Calculated properties

[PBEsol+SOC] (0001) Al4Cu2Fe surface in R-3m, 19.7 Å film: surface energy = 1.60 J/m2
[r2SCAN] (110) CrMo2W surface in F-43m, 4.3 Å film (remark: doubtful): net magnetic moment = 0.28 μB/atom